Within r²SCAN ΔSCF, the niobium–hydrogen complex (Nb_{Hf}–Hᵢ) in monoclinic HfO₂ (P2₁/c) (charge 0, atom: Nb with 1 H at 1.70 Å and 7 O at 1.96 to 2.29 Å, part of the defect) (remark: such values missed their lab check, which had only other elements) is found to have a Nb 3d core-level binding energy shift relative to substitutional Nb on the Hf site in charge state +1 of -1.28 eV, an initial-state Nb 3d binding-energy shift with respect to the Nb_Hf defect with charge +1 of -1.22 eV and a Nb 3d XPS shift due to final-state effects (referenced to niobium substituting for hafnium in the +1 charge state) of -0.06 eV. The niobium–vacancy complex (Nb_{W}–V_{W}) in 2H-WS₂ (2H polytype, at the measured lattice, charge -1, atom: Nb with 6 S at 2.40 to 2.47 Å and 1 W at 3.04 Å, part of the defect) was studied in PBEsol ΔSCF on r²SCAN geometries (remark: such values missed their lab check, which had only other elements; less sure, as charge may have moved towards the hole), where its Nb 3d core-level binding energy shift relative to substitutional Nb on the W site in charge state -1 equals 0.33 eV. The niobium–oxygen complex (Nb_{W}–O_{Se}) in 2H-WSe₂ (P6₃/mmc) (2H polytype, at the measured lattice, charge -1, atom: Nb with 1 O at 2.11 Å and 5 Se at 2.56 to 2.58 Å, part of the defect) was studied in HSE06 ΔSCF on r²SCAN geometries (remark: such values missed their lab check, which had only other elements), where its Nb 3d core-level binding energy shift relative to substitutional Nb on the W site in charge state -1 equals 0.28 eV.